Simulation summary

Task: estimate the LAK ΔSCF on r2SCAN geometries result for an In atom (neighbours O at 2.05, 2.10, 2.14, 2.25 and 2.29 Å; H at 1.97 Å; nearest metal Ga at 2.96 Å; 1.97 Å from the defect) at an O vacancy holding two H (charge 0; as two H on metals; the missing O was bonded to 3 In and 1 Zn; nearest metals Zn at 1.9 Å, In at 2.2 Å, In at 2.2 Å, In at 2.3 Å and Ga at 3.1 Å) in amorphous InGaZnO4 cooled from the melt at 3 K/ps (remark: not checked against measurements; a learned potential made the glass).
Answer: In 3d core-level shift (CLS) from the mean In binding energy in the pristine film -0.31 eV